Computed values

r2SCAN run on monoclinic MoKO₂N (Cm) finished: calculated bandgap energy = 1.06 eV
HSE06 run on triclinic lithium yttrium molybdate (P1̄) finished: calculated bandgap energy = 4.70 eV
GW (G₀W₀@r2SCAN) run on schafarzikite-type MgSb₂O₄, start: r²SCAN finished: calculated bandgap energy = 4.15 eV
HSE06 run on orthorhombic ScCuBaTe₃ (Cmcm) finished: calculated bandgap energy = 0.90 eV
HSE06 run on tetragonal K₂BrClF₂ (I4mm) finished: calculated bandgap energy = 4.51 eV
HSE06 run on orthorhombic OsSbP (Pmn2₁) finished: calculated bandgap energy = 0.91 eV
r2SCAN run on cubic Ga₃Ni₃Si₄ (Im3̄m) finished: calculated bandgap energy = 0.00 eV
r2SCAN run on C14 Mn₂Sc (P6₃/mmc), spin polarization neglected finished: calculated bandgap energy = 0.00 eV
G0W0 with spin-orbit coupling run on tetragonal InNaS₂ (I4̄2d) finished: calculated bandgap energy = 3.65 eV; vs expt.: InNaS2 (R-3m): band gap = 2.3 eV
HSE06 run on orthorhombic PtCaSr (Pnma) finished: calculated bandgap energy = 0.00 eV
DD-r2SCANH with spin-orbit coupling run on GaAlTe3 (Cc) finished: calculated bandgap energy = 1.71 eV
HSE06 run on hexagonal YHPo (P6̄m2) finished: calculated bandgap energy = 2.00 eV
HSE06 run on monoclinic MgGe₂O₄ (P2/m) finished: calculated bandgap energy = 3.55 eV
HSE06 run on NaAgMgTe2 (P3m1) finished: calculated bandgap energy = 1.72 eV
HSE06 run on Bi2O2S (Pnnm) finished: calculated bandgap energy = 1.55 eV
HSE06 run on orthorhombic tantalum pentoxide (Cmmm) finished: calculated bandgap energy = 3.67 eV; vs expt.: Ta2O5 (phase not stated): band gap = 4.0 eV